| compound | space group | case | expt. | functional | remark | result |
|---|---|---|---|---|---|---|
| cubic HfO4Si | #216 | - | - | G0W0+BSE | - | lowest direct exciton binding energy 1.312 eV; index of refraction n at a wavelength of 589 nm accounting for electron-hole attraction 1.493 |
| A-type La2O3 | - | +1.8% shear strain between [11-20] and [1-100] | unstrained La2O3 (P-3m1): refractive index = 2.03 (at 589 nm) | HSE06+BSE | doubtful | lowest direct exciton binding energy 0.478 eV; index of refraction n at a wavelength of 589 nm accounting for electron-hole attraction 2.200 |
| geikielite (MgO3Ti) | - | -1.5% uniaxial strain along [0001] | unstrained MgO3Ti (geikielite (hexagonal), R-3): refractive index = 2.19 (mean index) | HSE06+BSE | - | lowest direct exciton binding energy 0.933 eV; first bright exciton energy EX 4.470 eV; index of refraction n at a wavelength of 589 nm accounting for electron-hole attraction 2.228 |
| orthorhombic Mg3MoN4 | #31 | -0.75% biaxial strain in the (010) plane | - | HSE06+BSE | - | lowest direct exciton binding energy 0.833 eV; first bright exciton energy EX 3.841 eV; index of refraction n at a wavelength of 589 nm accounting for electron-hole attraction 2.423 |
| orthorhombic AlO2Tl | #46 | on the lattice of TlGaO2 | - | HSE06+BSE | - | lowest direct exciton binding energy 0.451 eV; index of refraction n at a wavelength of 589 nm accounting for electron-hole attraction 2.454 |
| C6H8N2 | P21/c | at 3 GPa | - | G0W0+BSE | - | lowest direct exciton binding energy 2.061 eV; index of refraction n at a wavelength of 589 nm accounting for electron-hole attraction 1.822 |
| C3H5N9 | P-1 | at 1.5 GPa | - | HSE06+BSE | - | lowest direct exciton binding energy 1.188 eV; first bright exciton energy EX 3.634 eV; index of refraction n at a wavelength of 589 nm accounting for electron-hole attraction 1.835 |
| rhombohedral F6GaSb | #148 | - | - | HSE06+BSE | - | lowest direct exciton binding energy 0.977 eV; first bright exciton energy EX 4.497 eV; index of refraction n at a wavelength of 589 nm accounting for electron-hole attraction 1.761 |